DFT results

Ca₃YAu₄ (space group Im3̄m), V(Ca) (q = 0), 32-atom cell, from the pure elements
functional: MACE-MPA-0 (machine-learned potential)
ΔEf: 1.9 eV

Co₃NiSi₈ (space group P4/mmm), Fe(Co) (site 1 of 2), 1 in 12
functional: HISS
electronic density of states near the Fermi level (within about 0.4 eV): 0.212 states/eV per atom

Mn₃Ga (space group P2₁/m), Pb(Ga), 1 in 8
functional: DFT-PBEsol
remark: doubtful
substitution energy: 2.7 eV

Mg₂Ta₂Ir₃ (space group R3̄m), V(Ir) (q = 0) (11-fold site), 28-atom cell, from the pure elements
functional: r2SCAN+SOC
remark: doubtful: it includes the strain energy of another functional's geometry
ΔEf: 3.5 eV

RhPt₂Ni₂Al₅, film with its surfaces parallel to the (110) planes, about 8 Å thick (on the ordered crystal's own axes), with Ag for the outermost Pt
functional: hybrid DFT (HSE06)
work function φ: 4.8 eV

ordered In₀.₂₅Al₀.₇₅As (space group P3m1), Sn(In), 1 in 4
functional: DFT (r2SCAN)
unit cell dimension a: 4.074 Å
lattice constant c: 13.54 Å
doped-site bond distance d_avg, averaged over the 4 nearest neighbours: 2.660 Å
lattice volume change on a per-atom basis: 0.564 %

Fr₂LaAgBr₆ (space group Fm3̄m), Cl(Br), 1 in 18
functional: hybrid DFT (HSE06)
calculated maximum bandgap in the neighbourhood of the Fermi energy: 4.551 eV
calculated energy of the lowest unoccupied state relative to the highest occupied state: 4.551 eV

TiSnSb(100) (space group Fddd), 8.2 Å film
functional: DFT-PBEsol
electronic density of states near the Fermi level (within about 0.2 eV): 0.826 states/eV per atom